DFT results

[PBEsol] a single Cu adatom at a B step (with a triangular microfacet) of Pt(111): distance to the nearest Pt atom at the step's foot = 2.44 Å, Bader partial charge at the base of the step = 0.34 e, unsigned Hirshfeld atomic spin moment at the foot of the step = 0.00 μB